According to r²SCAN+D3(BJ), a neutral Al monovacancy (V_Al) in AlSbSe₄ (space group C2/m, #12) (36-atom host supercell) has a D(E) averaged from about 0.4 eV below to about 0.4 eV above E_F of 0.274 states/eV per atom. According to AM05, GaBi₃ (space group Pm3̄m, #221) has a D(E) averaged from about 0.4 eV below to about 0.4 eV above E_F of 0.521 states/eV per atom. According to r2SCAN, the (100) face of YTiGe (space group I4/mmm, #139) (thickness t = 8.0 Å) has a magnetic moment of 0.6 μB per atom. At the N12 level, a La dopant on a Ba site (La_Ba) (site 2 of 4) in Ba₇Al₁₃ (space group P3̄m1, #164) (1 in every 14 substituted) (remark: doubtful: it includes the strain energy of another functional's geometry) shows a ΔE_sub of -0.9 eV.